Calculated properties

With DFT (PBEsol), we obtain for Ba$_4$AgAu$_3$Sb$_4$ [C2, No. 5] a DOS near E$_F$ (about ±0.4 eV) of 0.304 states/eV per atom and a ΔH$_{mix}$ relative to BaAgSb (I41md) and BaAuSb (I41md) of 0.732 meV atom⁻¹.
Calculations on Nb$_2$V$_2$Au$_3$ [P3m1, No. 156] with DFT (r2SCAN) (remark: not the ground state; doubtful) yield a DOS near E$_F$ (about ±0.4 eV) of 0.914 states/eV per atom, a spin polarization near E$_F$ of 2.78 % and a highest zone-center phonon frequency of the computed cell of 257.7 1/cm.
With N12, we obtain for V$_3$Ag$_2$ [Fmmm, No. 69] a DOS near E$_F$ (about ±0.4 eV) of 0.898 states/eV per atom.
Calculations on IrRh2Si2 [C2/m] with DFT (r2SCAN) yield a DOS near E$_F$ (about ±0.4 eV) of 0.232 states/eV per atom, a highest zone-center phonon frequency of the computed cell of 446.6 1/cm and a ΔH$_{mix}$ relative to Ir$_3$Si$_2$ (P$\bar{3}$m1) and Rh$_3$Si$_2$ (P$\bar{3}$m1) of 8.949 meV atom⁻¹.
Calculations on Nb4CuAl [I422] with AM05 yield a DOS near E$_F$ (about ±0.4 eV) of 0.913 states/eV per atom.
Calculations on Au$_4$SnSiBi$_4$ [Pm, No. 6] with hybrid DFT (HSE06) yield a DOS near E$_F$ (about ±0.4 eV) of 0.318 states/eV per atom and a ΔH$_{mix}$ relative to Au$_2$SnBi$_2$ (P21/m) and Au$_2$SiBi$_2$ (P21/m) of 11.38 meV atom⁻¹.
With DFT (PBEsol), we obtain for SrZn$_2$Pd$_3$ [P6/mmm, No. 191] a DOS near E$_F$ (about ±0.4 eV) of 0.322 states/eV per atom, an arithmetic mean of the Voigt and Reuss shear moduli of 52.63 GPa, a Hill-averaged Young's modulus of 135.9 GPa, a C$_{11}$ of 168.5 GPa, a C$_{12}$ of 62.79 GPa and a C$_{13}$ of 78.58 GPa.
With BLYP, we obtain for CrFePd$_8$Au$_2$ [Fmmm, No. 69] (remark: not the ground state) a DOS near E$_F$ (about ±0.4 eV) of 1.081 states/eV per atom, a spin polarization near E$_F$ of 5.40 % and a largest single-site spin moment (m$_{max}$) of 3.181 μ_B.
Calculations on BaLa$_2$Pt$_3$Sn$_3$ [R32, No. 155] with rev-vdW-DF2 yield a DOS near E$_F$ (about ±0.4 eV) of 0.614 states/eV per atom.
Calculations on NbCo$_2$Si$_2$ [I4/mmm, No. 139] with rMS-RPBEl yield a DOS near E$_F$ (about ±0.4 eV) of 0.495 states/eV per atom.
With hybrid DFT (HSE06), we obtain for ScZrSiGeAs2 [Pmm2] a DOS near E$_F$ (about ±0.4 eV) of 0.403 states/eV per atom and a ΔH$_{mix}$ relative to ScZrGe$_2$As$_2$ (P4mm) and ScZrSi$_2$As$_2$ (P4mm) of 3.969 meV atom⁻¹.
Calculations on Y$_6$PO$_{12}$ [R$\bar{3}$, No. 148] with DFT (PBEsol) yield a DOS near E$_F$ (about ±0.4 eV) of 0.590 states/eV per atom, an arithmetic mean of the Voigt and Reuss shear moduli of 67.26 GPa, a Hill-averaged Young's modulus of 174.5 GPa, a C$_{11}$ of 230.6 GPa, a C$_{12}$ of 109.7 GPa and a C$_{13}$ of 87.96 GPa.
With hybrid DFT (HSE06), we obtain for Ca$_2$Co$_4$B$_4$ON [Cmmm, No. 65] (+2.4% uniaxial strain along [100]) a DOS near E$_F$ (about ±0.4 eV) of 0.243 states/eV per atom, a ΔE vs. the undeformed cell of 4.989 meV atom⁻¹ and an applied uniaxial stress (σ > 0 for tension) of 6.415 GPa.
With DFT (LDA), we obtain for Ca$_2$CoNiN$_2$ [Pmmm, No. 47] a DOS near E$_F$ (about ±0.4 eV) of 0.601 states/eV per atom.
Calculations on Cr$_2$MoMn [R$\bar{3}$m, No. 166] with DFT (r2SCAN) (remark: doubtful) yield a DOS near E$_F$ (about ±0.4 eV) of 0.684 states/eV per atom, a spin polarization near E$_F$ of 49.45 %, a highest zone-center phonon frequency of the computed cell of 267.5 1/cm and a largest single-site spin moment (m$_{max}$) of 3.519 μ_B.
Calculations on HfTiGe [Ima2] with r2SCAN+rVV10 yield a DOS near E$_F$ (about ±0.4 eV) of 0.481 states/eV per atom and a ΔH$_{mix}$ relative to Hf$_2$Ge (I4/mcm) and Ti$_2$Ge (I4/mcm) of 27.43 meV atom⁻¹.